{"formula": "GeSiN2O", "sg": "Cc", "case": "-1% uniaxial strain along [010]", "xc": "PBEsol", "remark": "doubtful", "harmonic mean of the directional hole effective masses [mₑ]": 1.991}
{"formula": "YTaBr2Cl6", "sg": "P1", "case": "+1% uniaxial strain along [001], other dimensions held", "xc": "PBE", "remark": "doubtful", "harmonic mean of the directional hole effective masses [mₑ]": 2.453}
{"formula": "ScIn2GaO6", "sg": "R3, #146", "xc": "PBE", "remark": "doubtful", "harmonic mean of the directional hole effective masses [mₑ]": 1.918}
{"formula": "GaAs", "case": "-2% (001) biaxial strain", "xc": "LDA", "harmonic mean of the directional hole effective masses [mₑ]": 0.085, "E_strain [meV per atom]": 7.358, "half-trace of the in-plane stress tensor (compression negative) [GPa]": -2.646, "measured": "unstrained GaAs (F-43m): hole mass = 0.5 m_e (averaged)"}
{"formula": "BaCdFeH6", "sg": "F-43m, #216", "xc": "LDA", "remark": "doubtful", "harmonic mean of the directional hole effective masses [mₑ]": 6.392}
{"formula": "Si", "sg": "C2/m, #12", "case": "uniaxial [100] strain of +2.4%", "xc": "PBE", "harmonic mean of the directional hole effective masses [mₑ]": 0.246, "E_strain [meV per atom]": 4.479, "axial stress under uniaxial loading (tensile positive) [GPa]": 2.839, "measured": "unstrained Si (Fd-3m): hole mass = 0.49 m_e (300 K)"}
{"formula": "ZnPtF6", "sg": "R-3, #148", "xc": "PBEsol", "harmonic mean of the directional hole effective masses [mₑ]": 3.213}
{"formula": "CdSn5O6", "sg": "Cm", "xc": "PBE+D3(BJ)", "harmonic mean of the directional hole effective masses [mₑ]": 1.074}
{"formula": "Sn3N4", "sg": "P31c", "xc": "PBE", "remark": "doubtful: the gap is so narrow that the bands may be inverted", "harmonic mean of the directional hole effective masses [mₑ]": 1.528}
{"formula": "LiAsO3", "sg": "R-3c", "case": "+1% biaxial strain in the (0001) plane", "xc": "GLLB-SC", "remark": "doubtful", "harmonic mean of the directional hole effective masses [mₑ]": 2.087}
{"formula": "Si3GeAs4SeO", "sg": "P1, #1", "xc": "mBJ", "harmonic mean of the directional hole effective masses [mₑ]": 0.349}
{"formula": "KBiHf2O6", "sg": "C2/m, #12", "xc": "PBE", "harmonic mean of the directional hole effective masses [mₑ]": 0.717}
{"formula": "WMo3S8", "sg": "Pmm2, #25", "case": "+0.75% (010) biaxial strain", "xc": "r²SCAN+D3(BJ)", "harmonic mean of the directional hole effective masses [mₑ]": 0.678, "E_strain [meV per atom]": 1.694, "half-trace of the in-plane stress tensor (compression negative) [GPa]": 2.181}
{"formula": "SnHf5N8", "sg": "R-3m, #166", "case": "-2% (0001) biaxial strain", "xc": "PBE", "harmonic mean of the directional hole effective masses [mₑ]": 0.631, "E_strain [meV per atom]": 13.63, "half-trace of the in-plane stress tensor (compression negative) [GPa]": -8.190}
{"formula": "BiSbSTe2", "sg": "R3m, #160", "xc": "LDA", "remark": "doubtful: the gap is so narrow that the bands may be inverted", "harmonic mean of the directional hole effective masses [mₑ]": 0.068}
{"formula": "Sr2ZrTiO6", "sg": "P4/mcc", "case": "+1% biaxial strain in the (001) plane", "xc": "PBEsol", "remark": "doubtful", "harmonic mean of the directional hole effective masses [mₑ]": 2.026}